DFT results

* MgCdZn₂S₄ in I4̄2m, zinc-site aluminum (AlZn), 1 in 8: r2SCAN+D3(BJ)-ATM substitution energy 1.05 eV